Calculated properties

Neutral Vac_P (site 5 of 5) in Ga6NP5 [P3m1] (48-atom cell) was studied in HISS, where its maximum atom-resolved spin moment equals 0.082 μB.
The (010) surface of MnOF2 [P21/c] (9.8 Å film) was studied in GGA-PBEsol, where its maximum atom-resolved spin moment equals 3.527 μB.
Within HSE06 hybrid DFT, Al_Cd in SnCdK2 [Cmcm] (1 in 8) is found to have a maximum atom-resolved spin moment of 0.027 μB.
Neutral Vac_Zn (site 3 of 7) in Zn7CdO8 [P3m1] (48-atom cell) was studied in r²SCAN+D4, where its maximum atom-resolved spin moment equals 0.393 μB.